First-principles data

Ba2CuAu (No. 194), uniaxial strain ∥ [1-100]: -1.5% by DFT-HSE06 -> density of states N(E) averaged over approximately E_F ± 0.2 eV 0.510 states/eV per atom, energy relative to the unstrained structure 1.023 meV per atom, stress along the uniaxial loading direction (positive for tension) -0.542 GPa